DFT results

Task: estimate the r²SCAN result for orthorhombic InNb12Sn3 (Pmmm).
Answer: saturation magnetisation μ_0M_s 0.089 T and electron spin polarisation at ε_F -6 %

Q: What does r2SCAN+U give for V2O3F (Amm2)?
A: The saturation magnetisation μ_0M_s is 0.55 T.

Q: What does r2SCAN+rVV10 give for rhombohedral K3MnSc3Te8 (R-3m)?
A: The saturation magnetisation μ_0M_s is 0.077 T and the electron spin polarisation at ε_F is 51 %.

Task: estimate the r2SCAN+U+rVV10 result for monoclinic Cl6MnPb (C2/c).
Answer: saturation magnetisation μ_0M_s 0.18 T

Q: What does r²SCAN give for Sr2HfRuO6 (Fm-3m)?
A: The saturation magnetisation μ_0M_s is 0.18 T and the electron spin polarisation at ε_F is -100 %.

Task: estimate the r²SCAN result for rhombohedral Ag3Mn3S8V (R-3m).
Answer: saturation magnetisation μ_0M_s 0.55 T and electron spin polarisation at ε_F 100 %

Task: estimate the r²SCAN result for monoclinic Ag2Ba3Ge4 (C2/m).
Answer: saturation magnetisation μ_0M_s 0.018 T and electron spin polarisation at ε_F 4 %

Q: What does r²SCAN give for Sc4ZnGa3 (Pmm2)?
A: The saturation magnetisation μ_0M_s is 0.10 T and the electron spin polarisation at ε_F is 17 %.

Task: estimate the r²SCAN result for tetragonal La2NiPt4Sb3 (P-4m2).
Answer: saturation magnetisation μ_0M_s 0.042 T and electron spin polarisation at ε_F -13 %

Task: estimate the r²SCAN result for orthorhombic Mg9Pd4Y11 (Cmmm).
Answer: saturation magnetisation μ_0M_s 0.020 T and electron spin polarisation at ε_F -1 %

Task: estimate the r2SCAN+rVV10 result for monoclinic Ba2Cl7Gd (P2_1/c).
Answer: saturation magnetisation μ_0M_s 0.29 T

Task: estimate the r²SCAN result for tetragonal AlCr2Mn3 (P4/mmm).
Answer: saturation magnetisation μ_0M_s 0.66 T and electron spin polarisation at ε_F -24 %

Task: estimate the r²SCAN result for tetragonal La2Rh4Sb3Sn (P-4m2).
Answer: saturation magnetisation μ_0M_s 0.044 T and electron spin polarisation at ε_F 9 %

Task: estimate the r²SCAN result for tetragonal CaF8LaLi2 (I-4).
Answer: saturation magnetisation μ_0M_s 0.075 T and electron spin polarisation at ε_F -100 %

Task: estimate the r²SCAN result for orthorhombic Cu2GaSc6 (Immm).
Answer: saturation magnetisation μ_0M_s 0.024 T and electron spin polarisation at ε_F -7 %

Q: What does r2SCAN+U give for GaAlV2O6 (R3)?
A: The saturation magnetisation μ_0M_s is 0.48 T.

Task: estimate the r2SCAN+U result for monoclinic Cl2Ni3O10Se4 (C2/m).
Answer: saturation magnetisation μ_0M_s 0.084 T

Q: What does r²SCAN give for orthorhombic AlLa4Si3 (Pmm2)?
A: The saturation magnetisation μ_0M_s is 0.007 T and the electron spin polarisation at ε_F is -16 %.

Task: estimate the r²SCAN result for monoclinic Cl2Eu2O7Ta2 (C2/m).
Answer: saturation magnetisation μ_0M_s 0.74 T

Task: estimate the r²SCAN result for cubic Fe15Ni (Pm-3m).
Answer: saturation magnetisation μ_0M_s 2.53 T and electron spin polarisation at ε_F -60 %

Q: What does r2SCAN+U give for Ba4UPu3O12 (P-1)?
A: The saturation magnetisation μ_0M_s is 0.48 T.

Task: estimate the r²SCAN result for trigonal In3N2Sc9 (P-3m1).
Answer: saturation magnetisation μ_0M_s 0.11 T and electron spin polarisation at ε_F 37 %

Q: What does r²SCAN give for rhombohedral CaY (R-3m)?
A: The saturation magnetisation μ_0M_s is 0.099 T and the electron spin polarisation at ε_F is -10 %.

Task: estimate the r2SCAN+rVV10 result for monoclinic F5KRb5 (C2/m).
Answer: saturation magnetisation μ_0M_s 0.038 T and electron spin polarisation at ε_F 45 %

Task: estimate the r²SCAN result for hexagonal CaIn3Y5 (P6_3/mcm).
Answer: saturation magnetisation μ_0M_s 0.080 T and electron spin polarisation at ε_F 59 %

Task: estimate the r²SCAN result for orthorhombic Co3NbTi4 (Pmmm).
Answer: saturation magnetisation μ_0M_s 0.16 T and electron spin polarisation at ε_F 34 %

Q: What does r²SCAN give for hexagonal Ba4O12Ru3Sr (P6_3mc)?
A: The saturation magnetisation μ_0M_s is 0.079 T.

Task: estimate the r²SCAN result for cubic Ba4O12Pu3Sc (Im-3m).
Answer: saturation magnetisation μ_0M_s 0.40 T and electron spin polarisation at ε_F 100 %

Q: What does r²SCAN give for Ti2FeIrSb2 (R3m)?
A: The saturation magnetisation μ_0M_s is 0.10 T and the electron spin polarisation at ε_F is -83 %.

Task: estimate the r2SCAN+rVV10 result for monoclinic Au2Br6Np (C2/c).
Answer: saturation magnetisation μ_0M_s 0.12 T

Task: estimate the r2SCAN+rVV10 result for C12H20CuN10O6 (P-1).
Answer: saturation magnetisation μ_0M_s 0.027 T

Q: What does r2SCAN+U give for rhombohedral AgCuO8S2 (R-3)?
A: The saturation magnetisation μ_0M_s is 0.17 T.